Calculated properties

## rutile (titanium dioxide), point defect Al_Ti, total magnetic moment 1 μB for q = 0 and 0 μB for q = -1
HSE06 results
remark: depends on the cell's size; the host also self-traps holes; such energies were too low in their lab check
vertical optical ionization energy, hole to the valence band, initial charge state 0: 1.82 eV